{"formula": "substrate-free Hf0.5Zr0.5O2 film 8 cation layers thick, cut parallel to the (110) plane of the monoclinic P21/c crystal", "case": "Hf and Zr in alternate planes, with 3 × (O replaced by NH) on each face per 38 Å² cell", "xc": "r2SCAN+rVV10", "remark": "not checked against measurements", "surface stress along the cell's 5.27 Å edge (positive if tensile) [N/m]": -2.17, "surface stress perpendicular to the cell's 5.27 Å edge (positive if tensile) [N/m]": 1.07, "magnitude of the shear surface stress along the cell's 5.27 Å edge [N/m]": 0.15}
{"formula": "a free-standing (011) film of 6 cation layers cut from polar orthorhombic (Pca21) ZrO2", "case": "polar axis c, with 3 H2O taken up on each face and 1 × (H⁺ taken off on the positive face and H⁺ added on the negative face) per 38 Å² cell", "xc": "r2SCAN+rVV10", "remark": "not checked against measurements", "surface stress along the cell's 5.27 Å edge (positive if tensile) [N/m]": -0.61, "surface stress perpendicular to the cell's 5.27 Å edge (positive if tensile) [N/m]": 0.70, "magnitude of the shear surface stress along the cell's 5.27 Å edge [N/m]": 0.07}